Computed values

amorphous In-Ga-Zn oxide (In:Ga:Zn = 2:2:1), 28 Ga atoms, defect-free, quenched sample 8 | DFT-r2SCAN (remark: such values missed their lab check; a learned potential made the glass) | mean absolute C_Q(⁷¹Ga) (all sites) 14.9 MHz | mean absolute value of C_Q (eQV_zz/h) for ⁷¹Ga in the 25 GaO4 units 15.0 MHz
a-InGaZnO (In:Ga:Zn = 2:1:3), Zn atom (bonded to 4 O; to 5 O without the defect; 2.37 Å from the defect) at an O vacancy holding two H (charge 0; as two H on metals; the missing O was bonded to 1 In and 2 Zn; nearest metals Zn at 2.2 Å, In at 2.2 Å, Zn at 2.4 Å, In at 2.9 Å and Zn at 3.2 Å) | LAK on r2SCAN geometries (remark: such values missed their lab check; a learned potential made the glass) | ⁶⁷Zn quadrupolar coupling constant C_Q 56.9 MHz
a-Si2N2O surface with 1.7 NH2 nm⁻², 3.4 OH nm⁻² and 3.4 NH nm⁻², reaction N-H* + MoOCl4 → N-MoOCl3* + HCl, 1.18 nm² surface unit cell, gas-phase pressure of 10 Pa | transition-state theory on optB88-vdW//r2SCAN+rVV10 (remark: r2SCAN+rVV10 missed its lab check on sticking probabilities; a lower path may exist; its edge-sharing tetrahedra may be unusually reactive; one patch of a glass that a learned potential made; other bonds change too; the slab has a lower form; with estimated vibrations) | base-10 logarithm of the per-site net rate in s⁻¹ at 150 °C, assuming no competing reactions 1.5 | base-10 logarithm of the per-site net rate in s⁻¹ at 250 °C, assuming no competing reactions 1.2 | base-10 logarithm of the per-site net rate in s⁻¹ at 350 °C, assuming no competing reactions 0.7 | base-10 logarithm of the per-site net rate in s⁻¹ at 450 °C, assuming no competing reactions 0.4
hydroxylated monoclinic HfO2(-111), with 2.3 terminal OH and 2.3 bridging OH per nm², C atom (in C12H15HfO; bonded to 3 C and Hf; one of 2 alike) of the adsorbed product of the step O-Hf(MeCp)2(OMe)* + H2O → O-Hf(MeCp)2(OH)* + MeOH (earlier: Hf(MeCp)2Me(OMe) binds at O-H and loses Me as CH4), coverage 0.76 per nm² | r2SCAN ΔSCF on r2SCAN+rVV10 geometries (remark: its lab check passed, but had no case like this; the product may have lower forms) | C 1s XPS binding energy referred to the vacuum level of the surface before adsorption and calibrated to a single measured peak 289.88 eV
[MoO2(C3H3O4)2(H2O)] in aqueous solution, distorted octahedral, singlet, ligand bound by 3 carboxyl O, protonated at carboxyl O ×2; ligand, in any protonation state: malonate | ωB97M-V/SMD//B3LYP-D4 with no outer waters | HOMO energy level (E_HOMO) -10.858 eV | energy of the lowest unoccupied molecular orbital (which may be diffuse) -0.598 eV | solvation energy from a continuum solvent model -148.8 kJ mol⁻¹ | dipole moment 13.62 D
reaction iPr-amd* + HI* → HiPr-amd* + I* on Co(0001), HiPr-amd: N,N'-diisopropylacetamidine, iPr-amd: N,N'-diisopropylacetamidinate | RPBE//rev-vdW-DF2 (remark: not checked against measurements) | ΔrE for separately adsorbed species -1.43 eV
InF(NH2) + F⁺ + 2e⁻ channel in the electron ionization of gas-phase InF2(NH2) | CCSD(T)//ωB97X-D3(BJ) (remark: not checked against measurements) | thermochemical reaction threshold ΔE(0 K) 22.01 eV
Zr-doped anatase TiO2 (1 Zr replacing Ti per 8 f.u.), P-42m phase, (001) film, biaxial strain of 0% | DFT-PBEsol (remark: not checked against measurements) | ΔE_strain relative to the unstrained structure 0.0 meV per formula unit | mean in-plane stress (positive for tension) 0.0 GPa
gas-phase EI fragmentation LaCl2 + e⁻ → [LaCl]⁺ + Cl + 2e⁻ | r2SCAN-D4//ωB97X-D3(BJ) (remark: not checked against measurements) | thermochemical reaction threshold ΔE(0 K) 10.93 eV
Ag segregated at the Σ9 (114)[1-10] symmetric tilt grain boundary in fcc Cu, areal solute density 1/1.08 nm⁻² | DFT-r2SCAN (remark: this method missed its lab check) | minimum segregation energy over all sites, relative to a substitutional site in bulk Cu (negative if bound) -0.50 eV
two-atom system of uncharged Si and La in free space, lowest potential curve found, separated-atom asymptote set to zero | scalar-relativistic LDA (remark: not checked against measurements) | interatomic potential at 2 Å -1.879 eV | interatomic potential at 2.2 Å -3.421 eV
SiH3N(CH3)2 + CH3OH → SiH3OCH3 + HN(CH3)2 TS (protolysis, gas phase), on the singlet potential energy surface | ωB97X-D3(BJ) | Si-N distance (breaking bond) 1.86 angstrom | Si-N Mayer bond order (breaking bond) 0.79 | H-O distance (breaking bond) 1.24 angstrom | H-O Mayer bond order (breaking bond) 0.46 | d(Si–O) of the forming bond 2.07 angstrom | Mayer bond order of the incipient Si···O bond 0.48